DFT results

HISS run on an O vacancy near the interface of Si2N2O on Si(001), 1.9 Å into the amorphous Si2N2O from interface 1, at a site bonded to 2 Si (remark: one site in one model; shallow levels aren't counted) finished: most stable charge state over the full Si bandgap = 0.00 e